## RhSi (space group Pnma), vacancy-assisted tin migration, Si sublattice, paired with V_Si, lattice parameters b < a < c
PBEsol on r2SCAN geometries results
remark: not checked against measurements; activation energies built on it missed their lab check
migration barrier (along [010]): 1.43 eV
upper bound on the migration barrier (in all three dimensions): 2.72 eV
top of the highest hop in which the guest moves (above the lowest guest-vacancy pair): 1.38 eV

## W (space group Pm3̄n), vacancy-assisted molybdenum migration, substitutional on the W site, paired with V_W
PBEsol on r2SCAN geometries results
remark: not checked against measurements
migration barrier (along [100]): 2.71 eV
upper bound on the migration barrier (in all three dimensions): 2.79 eV
top of the highest hop in which the guest moves (above the lowest guest-vacancy pair): 1.76 eV
solute-vacancy binding energy (positive if they attract): -0.03 eV